r2SCAN+rVV10 predicts that RhMoCl6 [P2/c] has a theoretical least direct gap of 1.57 eV.
HSE06 hybrid DFT predicts that Li$_{2}$AlO$_{2}$F [P-3m1] has a theoretical least direct gap of 8.68 eV.
HSE06 hybrid DFT gives Sr$_{2}$Ge [Fm-3m] a theoretical least direct gap of 0.74 eV.
HSE06 hybrid DFT predicts that TlFeO2 [R3] has a theoretical least direct gap of 3.17 eV.
HSE06 hybrid DFT predicts that RbCaSb [P4/nmm] has a theoretical least direct gap of 2.27 eV, a density of 3.32 g/cm³ and an energy above competing phases of -94 meV/atom.
DFT (PBE) gives BaBi$_{2}$F$_{8}$ [R-3m] a theoretical least direct gap of 5.20 eV.
HSE06 hybrid DFT predicts that RbNaTiO3 [Cmcm] has a theoretical least direct gap of 5.41 eV.
r2SCAN+U+rVV10 gives Cs$_{2}$TiVBr$_{6}$ [P-3m1] a theoretical least direct gap of 2.07 eV.
HSE06 hybrid DFT predicts that LuBiF$_{6}$ [P312] has a theoretical least direct gap of 6.66 eV, a density of 4.05 g/cm³ and an energy above competing phases of 159 meV/atom.
HSE06 hybrid DFT gives NaTl$_{2}$VS$_{4}$ [I-42m] a theoretical least direct gap of 2.51 eV.
HSE06+D3 predicts that SrMgI$_{4}$ [P2/m] has a theoretical least direct gap of 3.90 eV, a density of 4.59 g/cm³ and an energy above competing phases of 44 meV/atom.
HSE06 hybrid DFT predicts that CsTlOF$_{2}$ [Cmcm] has a theoretical least direct gap of 4.27 eV and a density of 5.58 g/cm³.